Calculations on the etch step *NH2 + *NH → *N + NH3(g) (NH3 forming from NH2 and a neighbouring NH; once the site has reacted with 3 HCl) on Mo2N(001) (β phase, bare surface) (simulation cell with a 1.44 nm² cross-section parallel to the surface) with r2SCAN+rVV10 (remark: not checked against measurements; r2SCAN+rVV10's magnetism here may be an artefact; the initial surface may have a lower form; the surface is metastable, as it has a lower form) yield an activation barrier of 1.83 eV. With HSE06-D3(BJ)//r2SCAN+rVV10, we obtain for the reaction SiH3* + H* → SiH4(g) (recombinative desorption) at two neighbouring top atoms (In-SiH3 and In-H) on otherwise hydrogen-covered InN(0001) surface (H coverage of 3/4 monolayer, surface supercell of 1.30 nm²) (remark: r2SCAN+rVV10 missed its lab check on barriers; its electronic state is in doubt) an activation barrier of 1.30 eV and a reverse barrier (from the adsorbed products) of 0.47 eV. With r2SCAN+rVV10, we obtain for the ligand transfer F* + BCl3 → Cl* + BFCl2, which hands Cl to a top Al atom (originally bonded to 5 F; already with 1 Cl in place of as many F) on fivefold-coordinated site on the α-AlF3 (01-12) surface (simulation cell with a 1.92 nm² cross-section parallel to the surface) (remark: this method missed its lab check on barriers; no saddle was found; other bonds change too; the ligand ends on another atom) an activation barrier (from the adsorbed state) of 0.59 eV. Calculations on the etch step *Al + *NH + HF(g) + HF(g) → *Al-F + *NH-H + HF(g) (HF splitting its H-F bond over Al and NH, with a second HF as the proton's relay) on slab of AlN(10-10) with one OH adsorbed at each top-layer Al site and one H at each top-layer N site (computational cell spanning 0.93 nm² in the surface plane) with r2SCAN+rVV10 (remark: not checked against measurements; a higher saddle may lie on the way; other bonds change too; the saddle covers only a later part of the step; the surface is metastable, as it has a lower form) yield an activation barrier (from the adsorbed state) of 0.77 eV, a transition-state energy (relative to the separated reactants) of -0.85 eV and an overall barrier (largest rise from any state to a later one, desorption included) of 1.44 eV. With RPBE//r2SCAN+rVV10, we obtain for the ligand transfer O* + BF3 → O-BF2* + F*, which hands F to a top Si atom (originally bonded to 4 O) on amorphous SiO2 at a free-OH density of 1.4 nm⁻² (simulation cell with a 1.45 nm² cross-section parallel to the surface) (remark: not checked against measurements; one patch of a glass that a learned potential made; the site is in a strained three-membered ring; the surface is metastable, as it has a lower form) an activation barrier (from the adsorbed state) of 0.29 eV, a transition-state energy (relative to the separated reactants) of 0.48 eV, a reverse barrier of 1.54 eV and an overall barrier (largest rise from any state to a later one) of 0.48 eV. With rev-vdW-DF2//r2SCAN+rVV10, we obtain for the reaction O-Hf(C5H5)(NMe2)2* + H2O → O-Hf(C5H5)(NMe2)(OH)* + HNMe2 (co-reactant's ligand exchange; following O-H* + HfCp(NMe2)3 → O-Hf(C5H5)(NMe2)2* + HNMe2; the grafted Hf is bonded to two O of the surface) on a-InGaZnO4 surface, OH coverage 6.9 nm⁻² (cell cross-section 1.16 nm² parallel to the surface) (remark: r2SCAN+rVV10 missed its lab check on barriers; a higher saddle may lie on the way; a lower path may exist; one patch of a glass that a learned potential made; the saddle may be that of another motion) an activation barrier (from the adsorbed state) of 0.72 eV, a transition-state energy (relative to the separated reactants) of -0.16 eV and a reverse barrier (from the adsorbed products) of 1.02 eV. Calculations on the reaction In(CH3)2* → InCH3* + CH3* (decomposition of an adsorbed fragment; the group's CH3 moves to a surface Ga atom that is three or more bonds from its site, and its In atom bonds to a surface As atom that is two bonds from its site) at two bonded surface atoms (Ga-CH3 and As-In(CH3)2) on GaAs (110) surface, otherwise clean (cell cross-section 1.35 nm² parallel to the surface) with r2SCAN+rVV10 (remark: this method missed its lab check on barriers; the saddle covers only part of the step; the surface rearranged as it relaxed) yield an activation barrier (from the start of the path) of 0.21 eV. With rev-vdW-DF2//r2SCAN+rVV10, we obtain for the etch step (*N)SiF3 + PF3(g) → *N(PF2) + SiF4(g) (PF3 breaking the last Si-N back bond; once the site has reacted with 2 HF) on β-Si3N4(0001) (NH2: 6.0 nm⁻², NH: 6.0 nm⁻²) (computational cell spanning 1.50 nm² in the surface plane) (remark: r2SCAN+rVV10 missed its lab check on barriers) an activation barrier (from the adsorbed state) of 1.75 eV, a transition-state energy (relative to the separated reactants) of 1.46 eV, a reverse barrier (from an intermediate) of 1.79 eV and an overall barrier (largest rise from any state to a later one, desorption included) of 1.75 eV.